DFT results

Crystal  Symmetry  Case  Theory  out-of-plane displacement of outer lanthanum atoms (positive away from the slab centre) [Å]
monoclinic La$_5$Ir$_2$O$_{12}$ (lanthanum iridium oxide)  C2/m  (100) face, top layer 2 La, then 4 O  r2SCAN  -0.25